Simulation summary

According to r2SCAN+rVV10, a free-standing (001) film of 12 cation layers cut from polar orthorhombic (Pca21) Hf0.5Zr0.5O2 (polar axis c, Hf and Zr in alternate planes, bare, faces named by its polarization as cut) (remark: this method missed its lab check; the film left that phase as it relaxed, and what it became depends on the search) has a Δd_7,8/d_bulk (cation layers counted from the positive-polarization face) of 4.6 %, a Δd_8,9/d_bulk (cation layers counted from the positive-polarization face) of 4.1 %, a Δd_9,10/d_bulk (cation layers counted from the positive-polarization face) of 4.4 %, a Δd_10,11/d_bulk (cation layers counted from the positive-polarization face) of 4.1 % and a Δd_11,12/d_bulk (cation layers counted from the positive-polarization face) of 5.1 %.